{"formula": "Eu2HIF2", "sg": "P-3m1, #164", "xc": "r2SCAN+rVV10", "atomic volume [Å³ per atom]": 19}
{"formula": "UNpMoB6", "sg": "Pbam", "xc": "DFT (r2SCAN)", "magnetic moment per atom [μB per atom]": 0.0}